Calculated properties

dehydrated a-SiO2 (1.4 free OH nm⁻², strained and exposed Si), reaction BCl3 → BCl2* + Cl*, 1.45 nm² surface unit cell by ωB97M-V//r²SCAN+rVV10 (remark: r2SCAN+rVV10 missed its lab check on barriers; one patch of a glass that a learned potential made; the slab has a lower form) -> activation barrier (from the adsorbed state) 0.36 eV, transition-state energy (relative to the separated reactants) -0.31 eV
(0001) face of beta-Si3N4 carrying 6.0 NH2 and 6.0 NH groups per square nanometer, etch step (*N)2SnF2 + H2O(g) → (*N)SnF2(OH) + *NH (H2O breaking the Sn-N back bond; once the site has reacted with 1 HF; Sn in place of the reacting Si atom; the site also has a dative bond to *NH2), 1.50 nm² supercell by r²SCAN+rVV10 (remark: this method missed its lab check on barriers; a higher saddle may lie on the way) -> activation barrier (from the adsorbed state) 1.18 eV, transition-state energy (relative to the separated reactants) 0.51 eV, reverse barrier 0.95 eV
Br-terminated Si(100)-(2×1), one Br per dimer atom, etch step (*Si)2(*SiBr)SiBr + Br2(g) → (*Si)2SiBr2 + *SiBr2 (Br2 breaking the Si-Si dimer bond), surface unit cell of 1.18 nm² by rev-vdW-DF2//r²SCAN+rVV10 (remark: r2SCAN+rVV10 missed its lab check on barriers; a lower path may exist) -> activation barrier (from the adsorbed state) 0.90 eV, transition-state energy (relative to the separated reactants) 0.67 eV, overall barrier (largest rise from any state to a later one) 0.94 eV
(2×1)-reconstructed Si0.5Ge0.5(100) with each dimer atom capped by one H, reaction Ge-H* + SiMe3(NMe2) → Ge-SiMe3* + HNMe2 (SiMe3(NMe2) = (dimethylamino)trimethylsilane), 1.22 nm² surface unit cell by r²SCAN+rVV10 (remark: this method missed its lab check on barriers; one random arrangement of the alloy) -> activation barrier (from the adsorbed state) 0.90 eV, transition-state energy (relative to the separated reactants) 0.43 eV
amorphous Ta2O5 with 4.7 OH per nm², reaction O-H* + Mo(NMe2)4 → O-Mo(NMe2)3* + HNMe2 (with further changes of bonds; Mo(NMe2)4 = tetrakis(dimethylamido)molybdenum), 1.27 nm² cell by optB88-vdW//r²SCAN+rVV10 (remark: r2SCAN+rVV10 missed its lab check on barriers; a spin crossing wasn't calculated; its electronic state is in doubt; one patch of a glass that a learned potential made; the path was followed in a higher electronic state; the slab has a lower form) -> activation barrier (from the adsorbed state) 0.95 eV, transition-state energy (relative to the separated reactants) -0.83 eV